Simulation summary

Compound  Space group  System  Functional  Calculated E$_{g}$ [eV]
PtPd2NiSi4  Pm  +2% uniaxial strain along [100]  DFT-PBE  0.0